Calculated properties

At the harmonic transition-state theory on r²SCAN+rVV10//rev-vdW-DF2 level, the reaction BH3* → BH2* + H* on Rh(111) precovered with 23.8 B per nm² (1.01 nm² cell) (remark: the same calculation in rev-vdW-DF2 missed its lab check on clean surfaces' barriers; the surface itself rearranges; the layer rearranges into a lower form than its reference; an adsorbed state may be short-lived; the layer has a lower arrangement that the search missed; counts from the reactant's rearranged layer; the top may be too high, as its layer is in a higher form than the reactant's; the slab's lower magnetic state isn't used) shows a log10 kf(200 °C) in s⁻¹ of 11.4, a log10 kf(300 °C) in s⁻¹ of 11.7, a log10 kf(400 °C) in s⁻¹ of 11.9 and a lg(k_rev/s⁻¹) at 300 °C, site-normalised, unit coverages of 13.0.

According to harmonic transition-state theory on r²SCAN+rVV10//rev-vdW-DF2, Mo–ligand bond scission on Mo(110) (Mo((CH3)3CN)2* → Mo((CH3)3CN)* + (CH3)3CN*) (remark: the same calculation in rev-vdW-DF2 missed its lab check on barriers; a ligand is bound by another atom than usual; the saddle is mainly another motion than the bond's breaking) has a log10 kf(200 °C) in s⁻¹ of 7.7, a log10 kf(300 °C) in s⁻¹ of 8.7 and a log10 kf(400 °C) in s⁻¹ of 9.4.

According to harmonic transition-state theory on RPBE//rev-vdW-DF2, the adsorbate reaction HI* + F* ⟶ HF* + I* on the (0001) surface of ruthenium (remark: a lower minimum lies just before the saddle) has a log10 k_fwd (s⁻¹ per site, unit coverages) at 200 °C of 13.0, a log10 k_fwd (s⁻¹ per site, unit coverages) at 300 °C of 13.0 and a log10 k_fwd (s⁻¹ per site, unit coverages) at 400 °C of 12.9.